Crystal, Symmetry, Method, Result
CaBe2Ge2-type Pd₂Sb₂Sr, -, r²SCAN, R(450 nm) 21 %; R(550 nm) 52 %; R(633 nm) 62 %; R(650 nm) 63 %
Ba₄CrO₁₂Ta₃, "Im3̄m, cubic", r2SCAN+U, CIE L* 33; CIELAB a* -10; color parameter b* -10; C* (CIELAB color) 14
BiCaCl₆Fr, "P312, trigonal", r2SCAN+rVV10 shifted to the HSE06 gap, static refractive index n(0) 1.73; electronic dielectric constant 3.01; 589 nm refractive index 1.78; long-wavelength refractive-index anisotropy 0.008; birefringence at 589 nm 0.010; constringence 25
Ca3LaPt8, P3m1, r²SCAN, average interband contribution to Im(ε) in the 800–2500 nm range 40